r²SCAN run on Zn3TeO6 (space group R3) finished: dimensionless Fröhlich parameter α (electrons) = 1.35, Fröhlich polaron binding energy for electrons = 81.6 meV, hole Fröhlich coupling constant α = 4.61, binding energy of the large hole polaron = 290.9 meV, average energy of the polar LO modes = 59 meV, clamped-ion dielectric constant ε∞ for polaron modeling = 4.25
r²SCAN run on Ca2H6PdRh (space group Fm-3m) finished: net magnetic moment μ = 0.00 μB per atom
r2SCAN+rVV10 with independent particles and HSE06's gap, where absorption reaches 1 per μm run on CuI7 (space group P1), gap: HSE06, wavelength: 589, thickness: 500 (remark: by direct transitions alone, 0.37 eV above the indirect gap) finished: photon energy at α = 1 × 10⁴ cm⁻¹ = 1.61 eV
r2SCAN+rVV10 run on K2BaCl4 (space group I4/mmm) finished: E_f = -2.55 eV per atom
GGA-PBEsol run on PtSiTh (space group P63mc) finished: E_f = -1.17 eV per atom
r²SCAN run on AgAsMoO6 (space group P21/c) finished: mass density = 5.15 g/cc, energy relative to competing phases = 40 meV/atom, cohesive energy (E_coh) = 4.59 eV per atom
HSE06+D3 run on Br2Sn2Te (space group R-3m) finished: cell volume per atom = 32.0 A^3/atom
r2SCAN+rVV10 run on AgNa2Sb (space group Cmcm) finished: net magnetic moment μ = 0.00 μB per atom